Calculated properties

* Ta3Fe5B2 (space group P4/mbm): r2SCAN meta-GGA (remark: the magnetic order is undecided) maximum local magnetic moment 0.97 μB, saturation magnetic polarisation J_s 0.04 T, magnitude of the spin polarisation of the Fermi-level density of states 9 %, ferromagnetic stabilization energy relative to the lowest competing magnetic order -31 meV per magnetic atom
* Li₂Ir₆B (space group Fm-3m, no. 225): r2SCAN meta-GGA atomic volume 13.3 Å3/atom
* La₃Mn₂N₅ (space group Immm, no. 71): r2SCAN meta-GGA net spin moment 0.00 Bohr magnetons per atom
* CsMnF4 (space group P4/mbm): DFT (PBE) theoretical density 4.06 g/cm³, energy above the convex hull of competing phases 4 meV/atom, atomisation energy per atom 4.19 eV per atom